Formula & Functional & Remark & Upper bound on log10 k_HPL at 100 °C (k in cm³/molecule/s) & Upper bound on log10 k_HPL at 200 °C (k in cm³/molecule/s) & Upper bound on log10 k_HPL at 300 °C (k in cm³/molecule/s) & Upper bound on log10 k_HPL at 400 °C (k in cm³/molecule/s) \\
\hline
homogeneous gas-phase protolytic reaction between Sn(CH3O)Cl and CH3OH producing Sn(CH3O)2 and HCl & collision-limit rate theory on ωB97M-V//ωB97X-D3(BJ) & this method missed its lab check on rates; no saddle was found, and the real rate may be far lower & -19.6 & -17.7 & -16.3 & -15.4 \\